Computed values

Formula & Space group & Method & avg. Bader charge (Nb) [e] & avg. Bader charge (Mo) [e] & avg. Bader charge (Se) [e] & avg. Bader charge (S) [e] \\
\hline
Nb2MoSe2S4 & Cm & r²SCAN+rVV10 & 1.73 & 1.07 & -0.51 & -0.88 \\